According to ωB97M-V/SMD//B3LYP-D4, H3PO4-mediated Zr–O bond scission in the ZrO2 model cluster Zr(OH)3-OZr(OH)3 in water (extra explicit waters: 3, etchant: 1 M, path: new group binds to the metal first) (remark: this method missed its lab check; the metal has fewer neighbors than in many solids, so may react far more easily than its film; the metal may hold too few waters; ωB97M-V's barriers on metals are below measured ones; forms with a further bridge, which can be much lower, were left out) has an activation free energy at 25 °C (largest rise from the reactants or any earlier minimum) of 75.4 kJ/mol and a common logarithm of the transition-state theory (TST) rate per bond per second in 1 molar etchant at 25 °C of -0.4. According to r2SCAN-D4/SMD//B3LYP-D4, the aqueous cleavage of the Ge-H bond of GeH(GeH3)2-H (a cluster model of germanium) by F⁻ (3 further explicit waters, etchant at 1 mol/L, direct path with no adduct) (remark: this method missed its lab check; ωB97M-V's barriers for Ge and SiGe are far above those from measured etch rates) has an activation free energy at 25 °C (largest rise from the reactants or any earlier minimum) of 156.0 kJ/mol and a common logarithm of the transition-state theory (TST) rate per bond per second in 1 molar etchant at 25 °C of -14.5. At the PBE0-D3(BJ)/SMD//B3LYP-D4 level, the aqueous Si(OH)3-OSi(OH)3 + HF2⁻ reaction (Si–O cleavage, SiO2 cluster model) (6 additional explicit water molecules, 1 M etchant, associative pathway, not the lowest path found) (remark: this method missed its lab check) shows an activation free energy at 25 °C (largest rise from the reactants or any earlier minimum) of 51.5 kJ/mol. At the ωB97M-V/SMD//B3LYP-D4 level, HF-mediated Si–Ge bond scission in the SiGe model cluster SiH(GeH3)2-GeH3 in water (3 additional explicit H₂O, etchant at 1 mol L⁻¹, alternative pathway (direct, no adduct) rather than the lowest found) (remark: this method missed its lab check; ωB97M-V's barriers for Ge and SiGe are far above those from measured etch rates) shows an activation free energy at 25 °C (largest rise from the reactants or any earlier minimum) of 111.7 kJ/mol.